With DFT-PBEsol, we obtain for NiAgIn4 (P4/mmm, No. 123) a density of states within about 0.2 eV of the Fermi level of 0.377 states/eV per atom.
Calculations on scheelite-type strontium tungstate (+1.6% uniaxial strain along [110]) with PET-MAD-S 1.6 (machine-learned potential) yield an energy relative to the unstrained cell of 1.124 meV/atom and a uniaxial stress, positive in tension of 1.521 GPa.
Calculations on molybdenum phosphide (MoP) (P-6m2, No. 187) (+2.4% uniaxial strain along [1-100], other dimensions held) with DFT-HSE06 yield a density of states within about 0.2 eV of the Fermi level of 0.309 states/eV per atom, a mean Fermi velocity of 7.469 10⁵ m/s, an energy relative to the unstrained cell of 9.842 meV/atom and a uniaxial stress, positive in tension of 9.078 GPa.
With DFT-r2SCAN, we obtain for sodium triniobate (NaNb3O8) (C2/c, No. 15) a static permittivity of 25.2.